Computed values

gaseous SnCl3(OCH2CF3) by PBE0-D3(BJ) → molecular dipole 1.51 D, E_HOMO -9.30 eV, calculated ΔE_HOMO-LUMO 6.35 eV, zero-point vibrational energy (ZPVE) 134.4 kJ/mol, standard molar entropy S°_m(298 K) 480 J/(mol K), harmonic ν̃ of the most intense IR band 1208 1/cm